First-principles data

Ru(10$\bar{1}$0) bearing 1.1 terrace O per nm², etch step *RuO3 + *O → RuO4(g) (the Ru is an adatom, and takes O from the terrace), 0.92 nm² cell
functional: r2SCAN+rVV10
remark: r2SCAN+rVV10's magnetism here may be an artefact; the saddle may be that of another motion
Ru-O separation at the saddle point (bond formed in the reaction): 3.14 Å
ν$_{imag}$ of the transition state (lower bound): 176 1/cm